| Crystal | Case | Functional | Remark | Result |
|---|---|---|---|---|
| non-crystalline In–Ga–Zn oxide with [In]:[Ga]:[Zn] = 1:3:2 | Ga atom (neighbours O at 1.84, 1.88, 2.05 and 2.08 Å; H at 1.63 Å; nearest metal Zn at 2.89 Å; 1.63 Å from the defect) at an O vacancy holding two H (charge 0; as two H on metals; the missing O was bonded to 2 Ga and 2 Zn; nearest metals Zn at 1.9 Å, Ga at 2.0 Å, Ga at 2.1 Å, Zn at 2.4 Å and Zn at 3.4 Å) | r2SCAN ΔSCF | not checked against measurements; a learned potential made the glass | ΔBE(Ga 2p) relative to the Ga mean in the defect-free film -0.10 eV |
| Q³ α-cristobalite SiO$_2$(101) surface (4.9 SiOH nm⁻²) | those unreacted O-H bonds that were held in place (4 per cell) around the step O-H* + SiMe3(OEt) → O-SiMe2(OEt)* + CH4, cell area 1.6 nm² | finite-field PBEsol | not checked against measurements; each bond is taken as a local mode | total stretching-mode intensity I$_{IR}$ before the reaction step (surface-normal field) 24 km/mol |